{"compound": "orthorhombic NbSi2", "space_group": "Cmcm, orthorhombic", "system": "ε_biax = -1.2% in the (001) plane", "method": "v2-sregTM", "density of states within about 0.2 eV of the Fermi energy [states/eV per atom]": 0.415}
{"compound": "YRuIr", "space_group": "Imma", "system": "-3% biaxial strain in the (001) plane", "method": "r2SCAN meta-GGA", "density of states within about 0.2 eV of the Fermi energy [states/eV per atom]": 0.886, "energy difference ΔE with respect to the unstrained lattice [meV/atom]": 22.18, "average of the two in-plane principal stresses (tension taken as positive) [GPa]": -6.896}
{"compound": "cubic TaIr2In", "space_group": "Fm-3m, cubic", "method": "DFT-LDA", "density of states within about 0.2 eV of the Fermi energy [states/eV per atom]": 1.283, "average Fermi velocity [10⁵ m/s]": 2.448}
{"compound": "orthorhombic RuRh2", "space_group": "Immm, orthorhombic", "method": "LDA+SOC", "density of states within about 0.2 eV of the Fermi energy [states/eV per atom]": 0.957}
{"compound": "orthorhombic MoCoRh5Ge", "space_group": "Pmmm, orthorhombic", "method": "DFT (PBEsol)", "density of states within about 0.2 eV of the Fermi energy [states/eV per atom]": 0.716, "isotropic shear modulus μ (Hill approximation) [GPa]": 128.0, "Hill Young's modulus EH [GPa]": 332.4, "Poisson's ratio (Voigt–Reuss–Hill average)": 0.298, "speed of sound (longitudinal, polycrystalline) [km/s]": 6.196, "transverse wave speed cT in a polycrystalline solid [km/s]": 3.325}
{"compound": "orthorhombic TiAuB", "space_group": "Cmcm, orthorhombic", "method": "DFT-LDA", "density of states within about 0.2 eV of the Fermi energy [states/eV per atom]": 0.357}
{"compound": "hexagonal YMnPb", "space_group": "P63/mmc, hexagonal", "method": "vdW-DF", "density of states within about 0.2 eV of the Fermi energy [states/eV per atom]": 1.187, "spin polarisation near the Fermi level [%]": -48.38, "maximum atom-resolved spin moment [Bohr magnetons]": 3.765}
{"compound": "SrCu", "space_group": "R-3m", "system": "-3% uniaxial strain along [0001], other dimensions held", "method": "HSE06 hybrid DFT", "density of states within about 0.2 eV of the Fermi energy [states/eV per atom]": 0.460, "average Fermi velocity [10⁵ m/s]": 6.055, "energy difference ΔE with respect to the unstrained lattice [meV/atom]": 3.036, "uniaxial stress (tension positive) [GPa]": -1.089}
{"compound": "tetragonal Sc4Ti2MgZnN2", "space_group": "I4/mmm, tetragonal", "method": "PBEsol+SOC", "density of states within about 0.2 eV of the Fermi energy [states/eV per atom]": 0.604}
{"compound": "trigonal TaNb3W2C3", "space_group": "P3m1, trigonal", "method": "rVV10", "density of states within about 0.2 eV of the Fermi energy [states/eV per atom]": 0.387}
{"compound": "Ti3Au", "space_group": "P4/mmm", "system": "+2% biaxial strain in the (001) plane, other dimensions held", "method": "DFT (PBEsol)", "density of states within about 0.2 eV of the Fermi energy [states/eV per atom]": 1.046, "average Fermi velocity [10⁵ m/s]": 2.044, "energy difference ΔE with respect to the unstrained lattice [meV/atom]": 11.15, "average of the two in-plane principal stresses (tension taken as positive) [GPa]": 5.166}
{"compound": "cubic Zr2VMo", "space_group": "Fm-3m, cubic", "method": "r2SCAN meta-GGA", "remark": "not the ground state", "density of states within about 0.2 eV of the Fermi energy [states/eV per atom]": 1.031, "average Fermi velocity [10⁵ m/s]": 4.156, "spin polarisation near the Fermi level [%]": 11.05, "maximum atom-resolved spin moment [Bohr magnetons]": 2.555}
{"compound": "tetragonal ScAgAu", "space_group": "I4mm, tetragonal", "method": "r2SCAN meta-GGA", "density of states within about 0.2 eV of the Fermi energy [states/eV per atom]": 0.350, "average Fermi velocity [10⁵ m/s]": 5.715}
{"compound": "cubic ZrNb3C4", "space_group": "Pm-3m, cubic", "method": "r2SCAN+SOC", "density of states within about 0.2 eV of the Fermi energy [states/eV per atom]": 0.315}
{"compound": "orthorhombic GaBAsSb", "space_group": "Pmm2, orthorhombic", "method": "DFT-LDA", "density of states within about 0.2 eV of the Fermi energy [states/eV per atom]": 0.036}
{"compound": "TaV2SiC4", "space_group": "P3m1", "method": "DFT (PBEsol)", "density of states within about 0.2 eV of the Fermi energy [states/eV per atom]": 0.610}